[r2SCAN meta-GGA] Ni₂Ir (space group #63): N(E_F) = 1.28 per eV per atom
[r2SCAN meta-GGA] Fe5IrPt4 (space group Pmmm): N(E_F) = 0.40 per eV per atom
[r2SCAN meta-GGA] Ti₂Cu₄Zn₃ (space group #164): N(E_F) = 0.39 per eV per atom
[r2SCAN meta-GGA] Sc2MnInC (space group P4/mmm): N(E_F) = 0.34 per eV per atom
[r2SCAN meta-GGA] Sc₂PO (space group #166): N(E_F) = 0.35 per eV per atom
[r2SCAN meta-GGA] Pd₈Cu₂Bi (space group #12): N(E_F) = 0.57 per eV per atom
[r2SCAN meta-GGA] Hf₃Au₄Ge₂ (space group #189): N(E_F) = 0.26 per eV per atom
[r2SCAN meta-GGA] Y2Au2GeSi (space group P-6m2): N(E_F) = 0.38 per eV per atom
[r2SCAN meta-GGA] Ta14NbIr (space group Cmmm): N(E_F) = 0.98 per eV per atom
[r2SCAN meta-GGA] Rh₂NiSb (space group #139): N(E_F) = 0.69 per eV per atom
[r2SCAN meta-GGA] Ti₂Pt₉Au (space group #123): N(E_F) = 0.70 per eV per atom
[r2SCAN meta-GGA] TiCrAg (space group P4/nmm): N(E_F) = 0.29 per eV per atom
[r²SCAN+rVV10] ZrInSb (space group #129): N(E_F) = 0.41 per eV per atom
[r2SCAN meta-GGA] HfPdPtGa (space group F-43m): N(E_F) = 0.47 per eV per atom
[r2SCAN meta-GGA] Pd₅Cu₂Au (space group #139): N(E_F) = 0.78 per eV per atom
[r2SCAN meta-GGA] TaNi₁₅Ge₄ (space group #123): N(E_F) = 0.21 per eV per atom